Ga(111)/cubic GeTe(110) by r²SCAN+rVV10 → shortest interatomic distance across the interface 2.66 Å, potential step due to the interface dipole -0.213 eV
TlIn3Se4 (space group I422) by HSE06 with spin-orbit coupling where it matters, averaged at 300 K, over all directions → avg. mh* at the HSE06 level 0.45 m₀
tetragonal GeO2(100) covered by AgInO2(01-12) by r²SCAN+rVV10 with HSE06 band edges → valence band offset (film relative to the substrate) 1.66 eV, conduction band offset (film relative to the substrate) -0.470 eV
Al(100)/ZrAl3(001) by r²SCAN+rVV10 → interface separation energy 3.21 J m-2, shortest interatomic distance across the interface 2.91 Å, CPD 0.0585 eV
Pnma SrHfO3(001) on Fm-3m KBr(110) by r²SCAN+rVV10 → interface separation energy 0.500 J m-2, shortest interatomic distance across the interface 2.69 Å, potential step due to the interface dipole 1.06 eV
Ti9Se2(010)/TaNi2(112), fit 3 by r²SCAN+rVV10 → interface separation energy 3.47 J m-2, shortest interatomic distance across the interface 2.28 Å, CPD -0.422 eV
Ag(100)/NaTlO2(10-14) by r²SCAN+rVV10 (remark: this method failed a lab check: work of separation) → interface separation energy 0.959 J m-2
tetragonal YSi2(103)/hexagonal MoTe2(0001) by r²SCAN+rVV10 (remark: this method failed a lab check: work of separation) → interface separation energy 0.400 J m-2
Im-3m K(110) on P63/mmc InSe(0001) by r²SCAN+rVV10 with HSE06 band edges (remark: this method failed a lab check: a barrier's change between two metals on one substrate) → electron Schottky barrier 0.0456 eV, hole Schottky barrier 1.08 eV
amorphous Si0.6Sc0.4O1.8 on 4H-SiC by DFT-r2SCAN (remark: a learned potential made the glass) → insulator density 2.68 g/cc, insulator's high-frequency relative permittivity ε∞ 2.72
SrTiO3(110) covered by TlBr(110) by r²SCAN+rVV10 with HSE06 band edges → valence band offset (film relative to the substrate) 0.975 eV, conduction band offset (film relative to the substrate) -0.510 eV
monoclinic Ga2O3(100)/SrS(100) by r²SCAN+rVV10 → interface separation energy 0.501 J m-2, shortest interatomic distance across the interface 2.60 Å, potential step due to the interface dipole 0.983 eV
LaBi(100)/AlGa3N4(010) [wurtzite (11-20)] by r²SCAN+rVV10 (remark: this method failed a lab check: work of separation) → interface separation energy 0.962 J m-2
P4/nmm AgLaOS(001) on P21 Te2O5(100) by r²SCAN+rVV10 → interface separation energy 1.15 J m-2, shortest interatomic distance across the interface 2.16 Å, potential step due to the interface dipole -3.25 eV
SrGeSe2 (space group Pmc21) by r²SCAN+rVV10 → calculated density 5.12 g/cc, energy above the convex hull of competing phases 42 meV per atom, cohesive energy Ec 4.15 eV per atom
Ti5Si3(10-10)/PtIn2(110) by r²SCAN+rVV10 → interface separation energy 2.98 J m-2, shortest interatomic distance across the interface 2.37 Å, CPD -0.722 eV
F-43m InP(110) on Fm-3m PbS(110), fit 2 by r²SCAN+rVV10 with HSE06 band edges → valence band offset (film relative to the substrate) -0.304 eV, conduction band offset (film relative to the substrate) 0.635 eV
Ta(100)/AgCd2GaS4(100) by r²SCAN+rVV10 (remark: this method failed a lab check: work of separation) → interface separation energy 3.11 J m-2
InGaN2(100) [wurtzite (11-20)]/Zn2SnO4(101) [spinel (111)] by r²SCAN+rVV10 → interface separation energy 1.70 J m-2, shortest interatomic distance across the interface 1.90 Å, potential step due to the interface dipole 1.18 eV
InAs1−xPx (x = 0.75)/InP, strained to InP (110) by HSE06+SOC → conduction band offset (second layer relative to the first layer) 0.0856 eV, valence band offset (first layer relative to the second layer) 0.185 eV, theoretical band gap Eg of the first layer 1.11 eV, theoretical band gap Eg of the second layer 1.38 eV
K(110)/hexagonal MoS2(0001) by r²SCAN+rVV10 (remark: this method failed a lab check: work of separation) → interface separation energy 0.683 J m-2
Ba2TiO4(001)/Bi2O2S(110) by r²SCAN+rVV10 → interface separation energy 0.747 J m-2, shortest interatomic distance across the interface 2.31 Å, potential step due to the interface dipole -1.08 eV
GaN–Al0.5P0.5O1.71N0.19 interface by DFT-r2SCAN (remark: a learned potential made the glass) → insulator density 2.34 g/cc, insulator's high-frequency relative permittivity ε∞ 2.28
Na3P(10-11)/MgCN2(01-12) by r²SCAN+rVV10 → interface separation energy 0.392 J m-2, shortest interatomic distance across the interface 2.44 Å, potential step due to the interface dipole -0.667 eV
BaO(100)/Sr3As4(110) by r²SCAN+rVV10 → interface separation energy 0.503 J m-2, shortest interatomic distance across the interface 2.33 Å, potential step due to the interface dipole -1.67 eV
Fe3Ta on amorphous HfO2 by DFT-r2SCAN (remark: a learned potential made the glass; this method failed a lab check: effective work function on HfO₂) → effective metal work function 3.88 eV
In0.5625Al0.4375As0.3125Sb0.6875/AlxGa1−xSb (x = 0.3125), strained to InAs (001) by HSE06+SOC → conduction band offset (second layer relative to the first layer) 0.337 eV, valence band offset (first layer relative to the second layer) -0.125 eV, theoretical band gap Eg of the first layer 0.784 eV, theoretical band gap Eg of the second layer 0.996 eV
C2/m Nb2Se(100) on F-43m VFeSb(110) by r²SCAN+rVV10 with HSE06 band edges (remark: this method failed a lab check: a barrier's change between two metals on one substrate) → electron Schottky barrier 0.612 eV, hole Schottky barrier 0.833 eV
MgS(100) covered by KF(100) by r²SCAN+rVV10 with HSE06 band edges → valence band offset (film relative to the substrate) -5.08 eV, conduction band offset (film relative to the substrate) -0.515 eV
Cu2ZnSnS4(100) covered by CdP2(100) by r²SCAN+rVV10 with HSE06 band edges → valence band offset (film relative to the substrate) -0.0813 eV, conduction band offset (film relative to the substrate) 0.706 eV
TiN(100)/Pr2O2Te(103) by r²SCAN+rVV10 → shortest interatomic distance across the interface 2.02 Å, potential step due to the interface dipole -0.0893 eV
ThTe(110)/LiO(11-20) by r²SCAN+rVV10 (remark: this method failed a lab check: work of separation) → interface separation energy 7.35 J m-2